Computed values

Q: What does r²SCAN ΔSCF on r²SCAN+rVV10 geometries give for a surface F atom (bonded to Hf, and to Al of the adsorbate; 0.5 Å below the adsorbate-free surface's top heavy atom) beside intact adsorbed AlMe2Cl on fluorinated monoclinic HfO2(-111) surface (18.3 F/nm²) (surface concentration Γ = 0.76 nm⁻²) (remark: its lab check passed, but had no case like this; the surface is metastable, as it has a lower form; a bond of the surface opens)?
A: The F 1s binding energy (referenced to the vacuum level of the adsorbate-free surface, calibrated to one measured line) is 692.71 eV.

Q: What does PBEsol ΔSCF on r²SCAN+rVV10 geometries give for an F atom (bonded to Si; 1.6 Å above the adsorbate-free surface's top heavy atom) of intact adsorbed SiF4 on NH2/H-terminated Si(100)-(2×1) (one of each per dimer, all NH2 on the same side of the dimer row) (surface concentration Γ = 0.85 nm⁻²) (remark: its lab check passed, but had no case like this)?
A: The F 1s binding energy (referenced to the vacuum level of the adsorbate-free surface, calibrated to one measured line) is 690.10 eV.